Computed values

TaZrC (C2/m, no. 12) by r2SCAN -> interband ε2 (0.5 eV) 44, interband ε2 (0.75 eV) 27, interband ε2 (1 eV) 24, interband ε2 (1.25 eV) 20, interband ε2 (1.5 eV) 20, interband ε2 (2 eV) 18
Ir2NiFe (I-4m2, no. 119) by r2SCAN -> interband ε2 (0.5 eV) 110, interband ε2 (0.75 eV) 71, interband ε2 (1 eV) 56, interband ε2 (1.25 eV) 52, interband ε2 (1.5 eV) 46, interband ε2 (2 eV) 46
SnGa12Zn6 (R-3m, no. 166) by r2SCAN -> interband ε2 (0.5 eV) 298, interband ε2 (0.75 eV) 147, interband ε2 (1 eV) 86, interband ε2 (1.25 eV) 55, interband ε2 (1.5 eV) 39, interband ε2 (2 eV) 24
Al2AuRh (P4/mmm, no. 123) by r2SCAN -> interband ε2 (3 eV) 11, interband ε2 (5 eV) 6.8
Zn2Cu7Mg3 (R-3m, no. 166) by r2SCAN -> interband ε2 (0.5 eV) 106, interband ε2 (0.75 eV) 45, interband ε2 (1 eV) 22, interband ε2 (1.25 eV) 19, interband ε2 (1.5 eV) 9.6, interband ε2 (2 eV) 7.9
GaMgLi4 (P6/mmm, no. 191) by r2SCAN -> interband ε2 (0.5 eV) 22, interband ε2 (0.75 eV) 27, interband ε2 (1 eV) 27, interband ε2 (1.25 eV) 29, interband ε2 (1.5 eV) 23, interband ε2 (2 eV) 9.4
AuPt2PdMg4 (R-3m, no. 166) by r2SCAN -> interband ε2 (0.5 eV) 104, interband ε2 (0.75 eV) 44, interband ε2 (1 eV) 20, interband ε2 (1.25 eV) 9.8, interband ε2 (1.5 eV) 7.2, interband ε2 (2 eV) 10
Ba2Pd6GaBi (C2/m) by r2SCAN -> interband ε2 (0.5 eV) 34, interband ε2 (0.75 eV) 32, interband ε2 (1 eV) 26, interband ε2 (1.25 eV) 20, interband ε2 (1.5 eV) 19, interband ε2 (2 eV) 19
Bi2PdBa (Cmmm, no. 65) by r²SCAN+rVV10 -> interband ε2 (3 eV) 9.1, interband ε2 (5 eV) 8.9
NbRuPd (C2/m) by r2SCAN -> interband ε2 (3 eV) 30, interband ε2 (5 eV) 10
GaMg2As (R-3m, no. 166) by r2SCAN -> interband ε2 (3 eV) 16, interband ε2 (5 eV) 10
CaNiAgGe2 (I-4m2) by r2SCAN -> interband ε2 (3 eV) 11, interband ε2 (5 eV) 7.5